Simulation summary

Cl on O's site in alpha-ZnP2O6 (C2/c) (site 8f at 0.15 0.26 0.19) was studied in r²SCAN with HSE06 band edges, where its ZPL energy for hole capture by the -1 charge state equals 4.57 eV, its reorganisation energy λ for hole capture by a centre of charge -1 equals 1.67 eV, its ⟨ħω⟩ (h⁺ capture, initial q = -1) equals 59 meV, its Huang–Rhys factor (lower bound) for hole capture in the -1 charge state equals 28.4, its classical barrier height Eb for nonradiative h⁺ capture at q = -1 equals 1.26 eV and its emission peak energy for radiative hole capture in charge state -1 equals 2.90 eV.
An isolated Cu impurity in YbPdIn₂ (Cmcm, No. 63) was studied in r²SCAN (remark: it replaces Pd), where its enthalpy of solution at saturation equals 0.07 eV and its solute misfit volume equals -2.8 Å³ per solute atom.
Within HSE, Sr₈Bi₄OF₂(103) (I4/mmm, No. 139) (terminated by Sr over F, from the bulk band edges) is found to have a valence band maximum below the vacuum level of 2.5 eV.
ordered BaTe₀.₅Se₀.₅(101̄1) (R3̄m, No. 166) (terminated by a half-occupied layer of Te over Ba, from the bulk band edges) was studied in r²SCAN+rVV10, where its valence band maximum below the vacuum level equals 5.1 eV.
A neutral Al vacancy defect in InAl₂N₃ (Cmc2₁, No. 36) (Al-rich) was studied in r²SCAN, where its defect formation enthalpy ΔHf equals 9.7 eV.
An Al vacancy defect adjacent to C at the As position in AlAs was studied in HSE (remark: C_As–v_Al(0) can rearrange into a lower defect; C_As–v_Al can rearrange into a lower defect; shallow levels aren't counted), where its highest stable charge state equals 0 e.
The (10-1) surface of BaAuScTe3 (P21/m) (ending in Ba over Te) was studied in r²SCAN+rVV10, where its out-of-plane displacement of outer barium atoms (positive away from the slab centre) equals -0.48 angstrom.
O vacancy in Y3TaO7 (C2221) (site 8c at 0.18 0.37 0.54) was studied in r²SCAN with HSE06 band edges (remark: further charges may be stable), where its (2+/-) level relative to the valence band maximum equals 3.96 eV, its (2+/-) level's depth below the conduction band minimum equals 1.18 eV, its (-/2-) level relative to the valence band maximum equals 4.49 eV and its (-/2-) level's depth below the conduction band minimum equals 0.65 eV.